## ZnCrO(PO4) (space group C2/c, No. 15)
r2SCAN+U results
nearest neighbours (P–O): 1.53 Å
nearest neighbours (Zn–O): 1.82 Å
nearest neighbours (Cr–O): 1.90 Å